According to rVV10, an atomically thin sheet of ZrSnPtS$_6$ (Cm) (1 ML) has an energy of cleavage of 0.4 J/m2.
At the rVV10 level, a sheet of PoBiBr (P3m1) (1 layer) shows an energy of cleavage of 0.4 J/m2.
At the r²SCAN+D3(BJ) level, an atomically thin sheet of LaH$_2$I (P-3m1) (1 ML) shows an energy of cleavage of 0.2 J/m2.
According to r²SCAN+rVV10, an atomically thin sheet of PbAt$_2$ (R-3m) (N = 2 layers) has an energy of cleavage of 0.2 J/m2.
According to HSE06+D3, an atomically thin sheet of TiSn$_2$S$_6$ (P-31m) (N = 2 layers) has an energy of cleavage of 0.2 J/m2.
According to MACE-MPA-0+D3(BJ) (machine-learned potential), an atomically thin sheet of YFBr$_2$ (Immm) (N = 2 layers) has an energy of cleavage of 0.2 J/m2.
At the HSE06+D3 level, a sheet of ZrSn3Se8 (P2/m) (2 layers) shows an energy of cleavage of 0.2 J/m2.
At the vdW-DF-cx level, a sheet of Zr2TiS6 (C2/m) (2 layers) shows an energy of cleavage of 0.4 J/m2.